Calculated properties

Within DFT-LDA, HfCu2In (Fm-3m) is found to have a bulk modulus of 151 GPa.
Within PET-OMAD-S (machine-learned potential), zinc-blende CdTe (F-43m) is found to have a bulk modulus of 41 GPa. Experiment gives it a bulk modulus of 42 GPa (cubic ZnS type, mean cation polyhedral modulus, equals crystal's by symmetry).
Within PET-OMAD-S (machine-learned potential), MoSiC2 (R3m) is found to have a bulk modulus of 215 GPa.
ZrRuCoSi2 (I-4m2) was studied in SevenNet-0 (machine-learned potential), where its bulk modulus equals 179 GPa.
Within DFT (PBEsol), WNbAlC (P-6m2) is found to have a bulk modulus of 206 GPa.
Within MACE-MPA-0 (machine-learned potential), Ta2VTiC2 (P3m1) is found to have a bulk modulus of 213 GPa.
Rh3Ag (P4/mmm) was studied in MACE-MPA-0 (machine-learned potential), where its bulk modulus equals 170 GPa.
Zn2STe (P-4m2) (-1.5% biaxial strain in the (001) plane) was studied in DFT (PBEsol), where its bulk modulus equals 66 GPa.